DFT results

Calculations on the Nb-Fe-Co compound Nb3FeCo8 (#186) with PBE yield a net magnetization of 0.6 Bohr magnetons per atom. Calculations on the Nd-Tl compound Nd3Tl (#221) with LDA+U yield a net magnetization of 2.6 Bohr magnetons per atom. With PBEsol, we obtain for MnFe2Ni3 (Pmmm) (-3.6% biaxial strain in the (100) plane) a net magnetization of 1.3 Bohr magnetons per atom. Calculations on MnS (manganese sulfide) (#194) (P = 7.5 GPa) with PBEsol yield a net magnetization of 0.0 Bohr magnetons per atom. With PBEsol, we obtain for the Rh-Co compound RhCo (#166) a net magnetization of 0.0 Bohr magnetons per atom. Calculations on TiPtTe4 (P2/m) with vdW-DF-cx yield a net magnetization of 0.0 Bohr magnetons per atom. Calculations on MnBr2 (R-3m) with LDA (VWN) (remark: not the ground state) yield a net magnetization of 1.7 Bohr magnetons per atom. With LDA, we obtain for tetragonal CuMnAs (P4/nmm) (+3% biaxial strain in the (001) plane) a net magnetization of 0.0 Bohr magnetons per atom. With PBEsol, we obtain for BaCrSb2 (barium chromium antimonide) (#139) (-1.6% [001] uniaxial strain) a net magnetization of 0.0 Bohr magnetons per atom. Calculations on La2ScTiO6 (lanthanum scandium titanium oxide) (#6) (lattice fixed to that of La2LuScO6) with PBEsol yield a net magnetization of 0.1 Bohr magnetons per atom. Calculations on Co5N8 (F-43m) with LDA yield a net magnetization of 0.0 Bohr magnetons per atom. With optB86b-vdW, we obtain for a two-dimensional crystal of HfMoS4 (hafnium molybdenum sulfide) (remark: doubtful) a net magnetization of 0.0 Bohr magnetons per atom.